Simulation summary

MgCu2O3 (space group Pmmn), (100) surface, 8.1 Å film
functional: MACE-MPA-0 (machine-learned potential)
surface formation energy: 0.79 J/m²

B20 CoGe(001) slab (space group P2$_1$3), thickness t = 9.3 Å
functional: MACE-MPA-0 (machine-learned potential)
surface formation energy: 1.27 J/m²

InTi$_2$C MAX phase(11-20) slab, thickness t = 7.8 Å
functional: PBEsol
surface formation energy: 2.47 J/m²

trigonal indium gallium phosphide In$_5$GaP$_6$(10-10) slab (space group P31m), thickness t = 6.2 Å
functional: PBE
surface formation energy: 0.59 J/m²

hexagonal potassium phosphide K$_3$P(0001) slab (space group P6$_3$/mmc), thickness t = 20.3 Å
functional: PBE+D3
remark: doubtful: it includes the strain energy of another functional's geometry
surface formation energy: 0.32 J/m²

trigonal gallium aluminum nitride GaAl$_3$N$_4$(11-20) slab (space group P3m1), thickness t = 7.9 Å
functional: PBEsol
remark: doubtful: it includes the strain energy of another functional's geometry
surface formation energy: 2.26 J/m²

orthorhombic titanium niobium oxide TiNbO$_4$(010) slab (space group Cmmm), thickness t = 6.8 Å
functional: CHGNet 0.3.0 (machine-learned potential)
surface formation energy: 0.31 J/m²

monoclinic AlGa$_3$N$_2$P$_2$(010) slab (space group Cm), thickness t = 7.0 Å
functional: PET-MAD-S 1.6+D3(BJ) (machine-learned potential)
surface formation energy: 1.10 J/m²